At the HSE06 on r²SCAN geometries level, an O atom (bonded to 1 In, 1 Ga and 2 Zn; to 2 In, 1 Ga and 1 Zn without the defect; 3.39 Å from the defect) at an O vacancy (charge 0; the missing O was bonded to 2 In and 2 Zn; nearest metals In at 1.9 Å, In at 1.9 Å, Zn at 2.2 Å, Zn at 2.3 Å and Ga at 3.4 Å) in a-InGaZnO4 model prepared by cooling at 3 K/ps (remark: such values missed their lab check; a learned potential made the glass) shows a NQCC C_Q for ¹⁷O of -3.54 MHz.

At the HSE06 on r²SCAN geometries level, an In atom (bonded to 6 O; 3.73 Å from the defect) at an O vacancy (charge 0; the missing O was bonded to 3 Ga; nearest metals Ga at 1.4 Å, Ga at 1.7 Å, Ga at 2.8 Å, Ga at 3.1 Å and Ga at 3.3 Å) in amorphous In-Ga oxide (In:Ga = 1:5) (remark: such values missed their lab check, which had only other elements; a learned potential made the glass; includes a lasting rearrangement of the glass) shows a ¹¹⁵In quadrupolar coupling constant C_Q of 212 MHz.

At the r²SCAN+rVV10 level, the etch step (*O)2SiF2 + CF3(g) → (*O)SiF2(CF3) + *O• (CF3• breaking the Si-O back bond, from the Si side; once the site has reacted with 1 HF) on amorphous SiO2 with 4.1×10¹⁴ F atoms/cm² (starting geometry around one Si atom: Si-F bonds of 1.56 and 1.57 Å, Si-O bonds of 1.60 and 1.60 Å, in a cell of 1.45 nm²) (remark: one patch of a glass that a learned potential made; one site of one small amorphous model; the surface is metastable, as it has a lower form) shows a Si-C separation at the saddle point (bond formed in the reaction) of 1.94 Å, an interatomic Si-O distance in the activated complex (bond cleaved by the reaction) of 2.01 Å and a lower bound on the imaginary frequency of the first-order saddle point of 279 1/cm.

According to RPBE//rev-vdW-DF2, Si2H6 adsorbed on an Ir(111) slab already carrying 2.5 Me-amd per nm² (1.61 nm² cell, Me-amd: N,N'-dimethylacetamidinate) (remark: the same calculation in rev-vdW-DF2 missed its lab check on clean surfaces; it may split as it lands) has an adsorbate binding energy (negative = attractive) of 0.37 eV.

At the DFT-r2SCAN level, an O atom (bonded to 3 In and 1 Zn; 3.70 Å from the defect) at interstitial H (charge -1; as a hydroxyl; nearest metals Ga at 2.6 Å, In at 2.7 Å, In at 2.7 Å, Zn at 2.8 Å and Zn at 2.8 Å) in amorphous In-Ga-Zn oxide (In:Ga:Zn = 3:1:2) (remark: such values missed their lab check; a learned potential made the glass; metals trap two of the electrons, and in HSE06 such forms are almost never as stable as charge +1; includes a lasting rearrangement of the glass) shows a NQCC C_Q for ¹⁷O of 2.81 MHz and a quadrupolar asymmetry parameter η_Q of 0.43.

According to DFT-r2SCAN, an N DB with three Ga back bonds near the Al2SiO5/(0001) GaN interface (1.1 Å into the GaN from interface 2, the N face, (000-1), of GaN against Al2SiO5, total charge 0, reaction: N-H + H′2 → N-H′ + HH′) (remark: one path at one site in one model; only H's modes are counted; not checked against measurements) has a zero-point energy of the transition state minus that of the reactant state, with hydrogen of -0.110 eV, a ZPE correction to E_a,fwd with D in place of H of -0.078 eV, a zero-point energy correction to the reverse barrier for hydrogen of -0.110 eV, a ZPE(transition state) − ZPE(final state) for deuterium of -0.078 eV, a reaction ZPE change, products minus reactants, with ¹H of 0.000 eV and a ZPE(final state) − ZPE(initial state), D isotope of 0.000 eV.

According to r²SCAN+rVV10, a short-circuited RuAl(001)/Zn0.67Mg0.33O(0001)/RuAl(001) capacitor with a wurtzite film and Al-terminated electrodes (RuAl of CsCl structure type constrained to the film's in-plane cell, ordered alloy 8 cationic layers thick with minority cations along zigzag chains, one domain, sharp interfaces) (remark: not checked against measurements) has a minimum in-plane principal strain applied to the electrode to match the film (positive for tension) of -5.9 % and a maximum principal strain of the electrode matched to the film (tensile positive) of -2.2 %.

According to LAK ΔSCF on r²SCAN geometries, an In atom (neighbours O at 2.07, 2.08, 2.08, 2.17 and 2.17 Å; nearest metal Ga at 3.08 Å) in amorphous indium gallium oxide with an atomic In:Ga ratio of 1:1 (defect-free, melt-quenched sample 6) (remark: not checked against measurements; a learned potential made the glass) has a ΔE_B(In 3d) with respect to the pristine-film In average of 0.08 eV.

At the LAK on r²SCAN geometries level, an O atom (bonded to 1 Ga and 3 Zn; 3.76 Å from the defect) at interstitial H (charge -1; as H on metal; nearest metals Zn at 1.7 Å, Zn at 1.7 Å, Ga at 3.1 Å, Ga at 3.2 Å and Ga at 3.4 Å) in amorphous gallium zinc oxide with an atomic Ga:Zn ratio of 1:1 (remark: such values missed their lab check; a learned potential made the glass; usually not the lowest form at this charge) shows a NQCC C_Q for ¹⁷O of -2.43 MHz.

At the DFT-r2SCAN level, a V(Hf)-V(O) pair in monoclinic hafnium oxide (space group #14) (3-coordinate O site, mean O–Hf bond length 2.08 Å, spin-only moments 0 μB (charge -2) and 1 μB (charge -3), charge -3 in a higher-lying local minimum) (remark: such barriers missed their lab check, and real ones can be far lower) shows a classical thermal barrier for electron capture from the 1D configuration-coordinate model, starting charge state -2 of 0.24 eV.

According to optB88-vdW//rev-vdW-DF2, the reaction TiCpCl2* → TiCl2* + (Cp)* on Si/Ti-terminated C54-TiSi2(131) (axes a < b < c) (remark: this method puts whole depositions too far uphill) has an energy of reaction with all species adsorbed separately of -0.22 eV.

According to r²SCAN on HSE06 geometries, Be on C's site next to a vacancy of C in C (space group Fd-3m) (charge -3, spin 1/2, about Cs symmetry, nucleus: C with 3 C at 1.49 to 1.52 Å, 2.68 Å from the atom with the most spin) (remark: in a test radical the isotropic part was over 25% off the all-electron value) has an isotropic HFCC for ¹³C of -8.89 MHz and a ¹³C anisotropic hyperfine parameter b (A∥ = a + 2b) of -0.43 MHz.

According to LAK on r²SCAN geometries, a Ga atom (bonded to 4 O; 3.92 Å from the defect) at interstitial H (charge +1; as a hydroxyl; nearest metals Ga at 2.3 Å, Ga at 2.4 Å, Ga at 2.6 Å, Ga at 3.3 Å and Ga at 3.3 Å) in amorphous gallium zinc oxide with an atomic Ga:Zn ratio of 2:1 (remark: such values missed their lab check; a learned potential made the glass) has a ⁷¹Ga quadrupolar coupling constant C_Q of 18.6 MHz.

According to DFT-r2SCAN, an As(N)-Li(i) pair in wurtzite gallium nitride (space group #186) (most stable geometry for each charge state) (remark: not checked against measurements) has a relaxation volume (charge state +1, electron reservoir at the VBM) of 22.3 Å^3, a relaxation volume for q = +1, E_F at the CBM of 28.0 Å^3, a formation energy shift per percent of tensile biaxial (001) strain, q = +1, at E_F = E_V of -437 meV/%, a strain sensitivity of the defect formation energy under [100] uniaxial tensile stress, signed minimum over orientations (q = +1, Fermi level at VBM) of -150 meV/% and a maximum strain derivative of the defect formation energy over orientations, uniaxial tension along [100], charge state +1, Fermi level at the VBM of -143 meV/%.

According to r²SCAN+rVV10, the etch step (*Ge)2GeI2 + HI(g) → (*Ge)GeI3 + *GeH (HI breaking the Ge-Ge back bond; once the site has reacted with 1 HI) on H-terminated Ge(111) with one H per top-layer Ge atom (A = 1.25 nm² per surface cell) has a ZPE contribution to the adsorption energy of the unreacted adsorbed state of 0.02 eV and a reaction ZPE change, ΔZPE_rxn (product minus separated reactants) of 0.06 eV.

According to TASK, a regular Si atom (as a self-trapping site) near the interface of HfO2/nitrided SiO2 on Si(001) (1.2 Å into the amorphous SiO2 from interface 2, the first interface of SiO2 with HfO2, at a site bonded to 4 O) (remark: one site in one model; shallow levels aren't counted) has a stable charge state throughout the Si band gap of 0.00 e.

At the DFT-r2SCAN level, an As(Si)-H(i) pair in 4H-silicon carbide (at the k site of the Si sublattice, magnetization 1 μB (charge state +1) and 0 μB (charge state 0), metastable geometry in charge state +1) (remark: one charge is never the lowest (negative U); such values missed their lab check) shows a relaxation energy in charge state +1, from the equilibrium geometry of charge state 0 of 0.47 eV, a mean number of phonons emitted (Huang–Rhys factor) on relaxing in charge state +1 from the charge 0 geometry of 7.2, a ħΩ (charge +1, +1/0 configuration coordinate) of 60 meV, a relaxation energy in charge state 0, from the equilibrium geometry of charge state +1 of 0.58 eV, a mean number of phonons emitted (Huang–Rhys factor) on relaxing in charge state 0 from the charge +1 geometry of 7.9 and a ħΩ (charge 0, +1/0 configuration coordinate) of 69 meV.

At the r²SCAN+rVV10 level, a ferroelectric Pca2_1 Hf0.5Zr0.5O2(111) film sandwiched between Ru(0001) electrodes under short-circuit conditions (N = 6 cation planes, ordered solid solution, hcp Ru coherently strained to the film, abrupt single-domain slab, P measured from cubic Fm-3m fluorite, one monolayer of Nb in place of the top electrode's first plane, polarized toward the top interface) (remark: not checked against measurements; the film became distorted at an interface) shows an out-of-plane polarization ratio P_mid-film/P_bulk of 82 %.

At the DD-PBE0 on HSE06 geometries level, Cl on O's site next to interstitial F in monoclinic ZrO2 (space group P21/c) (charge +1, spin 1/2, on the O site with 3 Zr at a mean 2.09 Å, about C1 symmetry, nucleus: O with 3 Zr at 2.04 to 2.14 Å, 2.57 Å from the atom with the most spin) (remark: this charge is never the stable one) shows an a_iso(¹⁷O) of -5.66 MHz, a ¹⁷O anisotropic HFCC A_aniso (A∥ = A_iso + 2A_aniso) of -4.17 MHz, a nuclear quadrupole coupling constant of ¹⁷O of -0.83 MHz and a ∫(ρ↑ − ρ↓) dV over the atom's Voronoi cell of 0.022 electrons.

According to r²SCAN+rVV10, a RuAl/Hf0.5Zr0.5O2/RuAl capacitor (polar Pca2_1 (001) film, (110) electrodes, short-circuited) (8 cation planes thick, ordered alloy, CsCl-type RuAl strained to fit the film, abrupt single-domain model, polarization counted from cubic fluorite, with 1/2 O removed for each outermost cation at its top interface, polarized away from the top interface, planes counted from the interface that the polarization points away from) (remark: not checked against measurements) has a Fermi-level density of states of cation layer 1 of 0.10 per eV per cation, a Fermi-level density of states of cation layer 2 of 0.0049 per eV per cation, a Fermi-level density of states of cation layer 3 of 0.00040 per eV per cation, a Fermi-level density of states of cation layer 4 of 3.2e-05 per eV per cation, a Fermi-level density of states of cation layer 5 of 4.2e-05 per eV per cation and a Fermi-level density of states of cation layer 6 of 0.00050 per eV per cation.

At the DD-PBE0 on HSE06 geometries level, a Mo(In)-Si(In) pair in bixbyite indium oxide (space group #206) (charge +2, spin 1, on the In site with 6 O at a mean 2.19 Å and the In site with 6 O at a mean 2.19 Å, about C1 symmetry, nucleus: Mo with 6 O at 1.92 to 2.27 Å, part of the defect and with the most spin) (remark: not checked against measurements) shows a C_Q(⁹⁵Mo) of 7.24 MHz.

According to transition-state theory on r²SCAN+rVV10, a silicon adatom on copper (110) (remark: this method missed its lab check on barriers; the prefactor is assumed, and may be tenfold off) has a surface exchange rate per path for the adatom at 25 °C of 1.1e+07 s⁻¹, a surface exchange rate per path for the adatom at 100 °C of 1.4e+08 s⁻¹, a surface exchange rate per path for the adatom at 250 °C of 2.7e+09 s⁻¹ and a surface exchange rate per path for the adatom at 400 °C of 1.4e+10 s⁻¹.

According to TASK, C on O's site near the interface of amorphous SiO2 on amorphous InGaZnO4 (2.5 Å into the amorphous InGaZnO4 from interface 2) (remark: one site in one model; one charge is only metastable; the glass itself may hold the carrier; includes a wider rearrangement of the stack; its depth differs with its charge; the same calculation in HSE06 missed its lab check) has a (+2/+1) charge transition level above the a-InGaZnO4 VBM of 3.46 eV.

At the ωB97M-V//ωB97X-D3(BJ) level, the gas-phase dissociative electron attachment e⁻ + AsMe2(OiPr) → AsMe(OiPr) + CH3⁻ (remark: not checked against measurements) shows a thermodynamic threshold energy at 0 K of 2.63 eV.

According to DFT-r2SCAN, Si-doped cubic BN (F-43m) with 6.25% of the N sites substituted (5.3×10²¹ cm⁻³) (ordered neutral dopants, r2SCAN lattice parameters of the pristine host, site symmetry -43m, spin-orbit coupling neglected) (remark: not checked against measurements; another form is close in energy, and other methods may prefer it; its carriers are neither clearly free nor bound; the valence band edge is ill-defined) has a calculated mean height above the valence band edge of the majority-spin impurity band in the forbidden gap of 1.29 eV, a calculated bottom of the majority-spin impurity band in the band gap, measured from the valence band maximum of 0.87 eV, a calculated upper edge of the majority-spin impurity band in the gap, measured from the valence band maximum of 1.85 eV, an occupancy of the majority-spin in-gap impurity band of 100 %, a proportion of the impurity-induced majority-spin gap states residing on silicon of 26 % and an in-gap IB weight on the NN atoms of Si (majority spin, ↑) of 32 %.

At the DFT-r2SCAN level, monolayer α-In2Se3-type GaInTe3 whose planes run Te, Ga, Te, In, Te from the bottom (polarization-flipped form with the fourfold metal on top, at the lattice of the polar form with the fourfold metal at the bottom) (remark: not checked against measurements; the gap closes away from the polar form, so it's sensitive to the k-mesh; the reversed form is unstable) shows an energy relative to the polar form of 386.30 meV per 5-atom cell.

According to DD-PBE0 on HSE06 geometries, Be on B's site in h-BN (space group P63/mmc) (at the measured lattice, charge 0, spin 1/2, about C2v symmetry, nucleus: N with 2 B at 1.44 Å and 1 Be at 1.58 Å, with the most spin) has an isotropic part of the nitrogen-14 hyperfine tensor of 14.5 MHz, a nitrogen-14 anisotropic hyperfine parameter (A∥ − a)/2 of 24.0 MHz, a ¹⁴N nuclear quadrupole coupling constant of 4.67 MHz and a ∫(ρ↑ − ρ↓) dV over the atom's Voronoi cell of 0.486 electrons.

At the harmonic transition-state theory on RPBE//rev-vdW-DF2 level, the elementary step Hf(HI)(NH)I2* → Hf(NH)I2* + HI* on HfN(100) with mixed Hf/N termination (remark: freeing the products takes more than this barrier; a reactant or product has no intact minimum) shows a log10(k_1/s⁻¹), forward step, T = 200 °C of 10.2, a log10(k_1/s⁻¹), forward step, T = 300 °C of 10.7 and a log10(k_1/s⁻¹), forward step, T = 400 °C of 11.0.

At the HSE06 on r²SCAN geometries level, Si_Ga at the Ga core of the perfect 60° dislocation in gallium arsenide (space group #216) (Burgers vector 1/2⟨110⟩, line along ⟨110⟩, glide plane (111), core structure: glide set, with a 5/7 ring and a single period, one defect per 16.0 Å of line) (remark: the same calculation in r2SCAN missed its lab check in Si; includes the potential of a charged line, which depends on the cell) shows a segregation energy to the dislocation with E_F at VBM + 0.17 eV, sign chosen so that positive means attraction of 0.42 eV and a segregation energy to the dislocation with E_F at VBM + 1.08 eV, sign chosen so that positive means attraction of 1.22 eV.

According to DFT-HSE06, a C(O)-Y(Zr) pair in ordered Hf0.5Zr0.5O2 (space group #7) (atomically ordered alloy, global-minimum geometry for each charge state q) (remark: its two charges lie on unlike sites or axes; not checked against measurements) has a (2+/1+) thermodynamic transition level above the valence band edge of 3.00 eV, a ∂(ε(+2/+1) − E_VBM)/∂P of -17 meV/GPa and a pressure dependence of the (+2/+1) level depth below E_C, d(E_C − E_T)/dP of 28 meV/GPa.

According to LC-ωPBE-D3(BJ)/SMD//B3LYP-D4, HO2⁻ oxidation of the Si-Si bond in SiF3-Si(SiH3)(GeH3)2, a cluster model of SiGe, in water (3 addl. explicit H2O, 1 M etchant, alt. path (not lowest found), stepwise oxidation) (remark: this method missed its lab check; rough, as a constrained structure stands in for a saddle) has a free energy of activation ΔG_act (25 °C, max. rise from reactants or any prior minimum) of 66.0 kJ mol⁻¹.

According to rev-vdW-DF2 with spin-orbit coupling, a bilayer of H-MoSeTe (Te-Mo-Se from the bottom) on H-MoSeTe (Se-Mo-Te from the bottom) in AbA BaB stacking (stacking written from the bottom layer up, anion sites capitalized) (remark: not checked against measurements) has a VB edge position at K relative to E_vac on the upper side of -5.596 eV, a layer 1 contribution to the VBM (layers counted from the bottom) of 50 %, a layer 2 contribution to the VBM (layers counted from the bottom) of 50 %, an energy of the conduction band bottom at 0.58 of the Γ-to-K line with the top-side vacuum level set to zero of -4.580 eV, a CBM weight on layer 1 from the bottom of 50 % and a CBM weight on layer 2 from the bottom of 50 %.